DFT results

The (010) surface of N₄SnTiZn₂ [Pmn2₁] was studied in r²SCAN+rVV10, where its surface energy γ equals 1.2 J/m2.